Computed values

the α-WP2 (100) surface (3.7 Å slab) was studied in GGA-PBE, where its E_vac − EF equals 4.71 eV. the alpha-quartz GeO2 (0001) surface (7.5 Å slab) was studied in DFT-LDA, where its IP equals 8.47 eV.